{"compound": "Sc2FeAuC", "space_group": "P4/mmm", "system": "under 4 GPa pressure", "method": "PET-OMat-S (machine-learned potential)", "lowest zone-centre optic mode frequency (negative when imaginary) [cm⁻¹]": 71.93}